Calculated properties

- tantalum diboride (space group No. 194): r2SCAN density 11.52 g cm⁻³, cohesive energy per atom 7.49 eV/atom, total density of states (TDOS) at E<sub>F</sub> 0.07 per eV per atom; vs observed: TaB2 (P6/mmm): cohesive energy = 502.9 kcal/mol, or 7.269 eV per atom (derived from formation enthalpy at 298 K); TaB2 (hexagonal, P6/mmm): density = 12620 kg/m³
- CrB-type strontium monosilicide: PBE density 3.46 g cm⁻³, decomposition energy ΔE<sub>d</sub> (compound minus competing phases) -69 meV/atom, cohesive energy per atom 3.56 eV/atom, total density of states (TDOS) at E<sub>F</sub> 0.36 per eV per atom; vs observed: density = 3.39 g/cm³ (CrB type (CaSi isotype), single crystal)
- Lu2CuMnO5 (space group Pmn21): r2SCAN density 7.76 g cm⁻³, decomposition energy ΔE<sub>d</sub> (compound minus competing phases) 48 meV/atom, cohesive energy per atom 6.15 eV/atom
- Na3WCl6 (space group P21/c): r²SCAN+rVV10 density 3.45 g cm⁻³, decomposition energy ΔE<sub>d</sub> (compound minus competing phases) 65 meV/atom, cohesive energy per atom 3.63 eV/atom
- Lu<sub>2</sub>NBr<sub>2</sub> (space group No. 164): r²SCAN+rVV10 density 8.42 g cm⁻³, decomposition energy ΔE<sub>d</sub> (compound minus competing phases) 15 meV/atom, cohesive energy per atom 5.33 eV/atom, total density of states (TDOS) at E<sub>F</sub> 0.26 per eV per atom
- Ba2TiReO6 (barium titanium rhenium oxide) (space group Cmcm): r²SCAN+U density 7.75 g cm⁻³, decomposition energy ΔE<sub>d</sub> (compound minus competing phases) 2 meV/atom
- Lu<sub>2</sub>Mg<sub>5</sub>S<sub>8</sub> (space group No. 71): r2SCAN density 4.11 g cm⁻³, decomposition energy ΔE<sub>d</sub> (compound minus competing phases) 48 meV/atom, cohesive energy per atom 4.57 eV/atom
- ScReOs (space group No. 63): r2SCAN density 13.88 g cm⁻³, decomposition energy ΔE<sub>d</sub> (compound minus competing phases) -29 meV/atom, cohesive energy per atom 6.99 eV/atom, total density of states (TDOS) at E<sub>F</sub> 0.62 per eV per atom